formula; space group; method; result
monoclinic In2P2O7; P21/c; HSE06; "calculated least direct gap 4.87 eV; calculated band gap with spin-orbit coupling 4.82 eV"
monoclinic CrP2O7; C2; r2SCAN+U; "mean Bader charge (Cr) 2.21 e; mean Bader charge (P) 3.90 e; mean Bader charge (O) -1.43 e"